[rev-vdW-DF2] SnSb2Te4 (space group R-3m, no. 166), sheet, 2L: ionization potential = 4.86 eV
[WC] PdIr2PtGe2Si2 (space group Pm, no. 6) (remark: doubtful: it includes the strain energy of another functional's geometry): PtPd3Ge2Si2–PtIr3Ge2Si2 mixing energy (Pm endmembers as reference) = -24.55 meV atom⁻¹
[PET-OMat-S (machine-learned potential)] ZnNi2Co2La (space group Ama2, no. 40): S-wave velocity of the polycrystalline material = 2.381 km/s, θD from the mean sound velocity = 322.5 K
[PET-OMat-S (machine-learned potential)] MnS (space group R-3m, no. 166), Cu_Mn, 1/14 substitution: substitutional energy = 0.66 eV
[LDA] TiSSe, sheet: vacuum work function = 5.72 eV
[PET-OMat-S (machine-learned potential)] Re2WO9 (space group P4/mmm, no. 123): C44 = 71.84 GPa, Hill-averaged Poisson ratio = 0.267
[LDA] Al3Ga2 (space group Immm, no. 71), H_i[0], Al-rich limit, 35-atom supercell: energy of formation = 0.31 eV
[revTPSS] Mg2SO (space group P4/mmm, no. 123) (remark: doubtful: the cell and its end members may not have kept one structure): MgO–MgS mixing energy (Fm-3m endmembers as reference) = 376.5 meV atom⁻¹
[PBEsol] Cd3ZnMg4Te8 (space group R3m, no. 160): electron effective mass = 0.11 m0
[LDA] TiGe2O6 (space group C2, no. 5), (001) facet, 17.3 Å thick: surface energy σ = 0.89 J/m²
[HSE06@PBE] 2H-GeC, (10-10) facet, H-capped slab of thickness 16.9 Å: calculated energy band gap = 3.35 eV
[AM05] AlGaNAs (space group P3m1, no. 156): D(E) averaged from about 0.2 eV below to about 0.2 eV above EF = 0.143 states/eV per atom